DFT results

When In2B3P4As [R3m] is calculated with r²SCAN+D3(BJ), the electronic DOS in a window of about ±0.2 eV centered on the Fermi energy is 0.095 states/eV per atom. When PdNO2F6 [Cmmm] (1.5 GPa) is calculated with optB86b-vdW, the net spin moment is 0.10 Bohr magnetons per atom. We ran PBEsol on MgZn2SSe2 [Cmc21] and found that its harmonic mean of the directional hole effective masses is 0.394 mₑ, its isotropic shear modulus μ (Hill approximation) is 23.36 GPa, its E_VRH is 62.28 GPa, its highest Γ-point phonon frequency of the simulation cell is 336.7 1/cm, its ν_VRH is 0.333 and its polycrystalline longitudinal sound velocity is 4.685 km s⁻¹. We ran MACE-MPA-0 (machine-learned potential) on Y2PdSn [Amm2] (remark: without LO-TO splitting) and found that its highest phonon wavenumber at q = 0 (without LO–TO splitting) is 161 1/cm. We ran PBEsol on Cd2Sr2SiGe [P4mm] (remark: doubtful) and found that its free-carrier plasma energy averaged over all directions is 2.120 eV, its bare in-plane plasma frequency ωp,ab is 2.507 eV, its directionally averaged resistivity–mean free path product is 55.53 10⁻¹⁶ Ω m², its basal-plane ρλ is 42.56 10⁻¹⁶ Ω m² and its ρλ along the c-axis is 142.3 10⁻¹⁶ Ω m². When B3 MgSe ((110) in-plane biaxial strain of +2%) is calculated with PET-OMAD-S (machine-learned potential), the strain energy Es is 4.210 meV per atom and the half-trace of the in-plane stress tensor (compression negative) is 1.314 GPa. We ran MEAM (force field) on CoTi3 [Immm] (+4.5% [100]/[001] shear strain) (remark: doubtful: it relaxed to a cell whose proportions differ from the given one's by over 8%) and found that its strain energy Es is 6.868 meV per atom and its shear component of the stress tensor is 3.244 GPa. When TiSiO4 [I-4] is calculated with r2SCAN, the formation enthalpy is -3.13 eV atom⁻¹.